DFT results

[r2SCAN] rhombohedral Na3VO4·3H2O [R3]: formation enthalpy = -1.68 eV/atom
[r2SCAN+rVV10] tetragonal SrCaCl4F16 [P422]: G-modulus = 15 GPa, Young modulus = 36 GPa
[r2SCAN] orthorhombic V2PtSnSb2 [Cmcm]: G-modulus = 35 GPa, Young modulus = 93 GPa
[r2SCAN] monoclinic BaLaO2 [P2/m]: density = 5.82 g/cm^3, energy relative to competing phases = 113 meV atom⁻¹, atomisation energy per atom = 5.80 eV/atom, electronic density of states at the Fermi level N(EF) = 0.16 per eV per atom
[r2SCAN] tetragonal Sc4Mg3Ag3 [P4/mmm] (remark: the magnetic order is undecided): maximum local moment m_max = 0.46 Bohr magnetons, μ0M = 0.00 T, magnitude of the spin polarization at the Fermi level = 0.00 %, magnetic energy difference ΔE = E_other − EFM (lowest-energy other order) = -2 meV per magnetic atom
[r2SCAN] cubic CrTa3N6 [Ia-3]: total magnetic moment per atom = 0.00 Bohr magnetons per atom
[r2SCAN] ScOs2BC2 [P63/mmc]: total magnetic moment per atom = 0.00 Bohr magnetons per atom
[r2SCAN+rVV10] hexagonal Ga3P4 [P6_3/mmc]: calculated band gap Eg = 0.00 eV
[r2SCAN] cubic Lu3MgN [Pm-3m]: density = 8.87 g/cm^3, energy relative to competing phases = 33 meV atom⁻¹, atomisation energy per atom = 4.71 eV/atom, electronic density of states at the Fermi level N(EF) = 0.70 per eV per atom
[r2SCAN] orthorhombic NbGe6 [Cmcm]: total magnetic moment per atom = 0.00 Bohr magnetons per atom
[r2SCAN+rVV10] monoclinic CoRuWTe6 [P2_1] (remark: the magnetic order is undecided): maximum local moment m_max = 1.26 Bohr magnetons, μ0M = 0.00 T, magnitude of the spin polarization at the Fermi level = 0.00 %, magnetic energy difference ΔE = E_other − EFM (lowest-energy other order) = 0.0 meV per magnetic atom
[r2SCAN+rVV10] triclinic Cu2TiO3(SeO3) [P-1]: formation enthalpy = -1.51 eV/atom
[r2SCAN+U] TiRuO4 [I41md]: maximum local moment m_max = 0.97 Bohr magnetons, μ0M = 0.00 T, magnitude of the spin polarization at the Fermi level = 0.00 %, magnetic energy difference ΔE = E_other − EFM (lowest-energy other order) = -137 meV per magnetic atom
[r2SCAN+rVV10] triclinic B2O2S [P1]: total magnetic moment per atom = 0.00 Bohr magnetons per atom
[r2SCAN+rVV10] monoclinic Ag2RhSiSe5 [P2_1/m]: total magnetic moment per atom = 0.00 Bohr magnetons per atom
[r2SCAN] Nb4Si [C2/m]: V/N = 17.2 Å3/atom
[r2SCAN] hexagonal Ca2Sn [P-62m]: bulk modulus B = 36 GPa
[r2SCAN] Pt4Si [I4/mmm]: total magnetic moment per atom = 0.00 Bohr magnetons per atom
[r2SCAN] tetragonal In2MoO6 [P4_2/mnm]: density = 6.33 g/cm^3, energy relative to competing phases = 79 meV atom⁻¹, atomisation energy per atom = 4.95 eV/atom
[r2SCAN] monoclinic HoNiPb5 [Pm]: density = 10.92 g/cm^3, energy relative to competing phases = 26 meV atom⁻¹, electronic density of states at the Fermi level N(EF) = 0.63 per eV per atom
[r2SCAN+rVV10] tetragonal VO(PO4) [P4/n]: formation enthalpy = -2.46 eV/atom; vs experiment: VO(PO4) (phase not stated): formation enthalpy -1658.5 kJ/mol (298 K)
[r2SCAN+rVV10] trigonal BiGeS4 [P-3]: total magnetic moment per atom = 0.00 Bohr magnetons per atom
[r2SCAN] monoclinic SrRu2Si [P2_1/m]: V/N = 22.6 Å3/atom
[r2SCAN+rVV10] SnSe7 [P-1]: density = 5.13 g/cm^3, energy relative to competing phases = 48 meV atom⁻¹, atomisation energy per atom = 2.92 eV/atom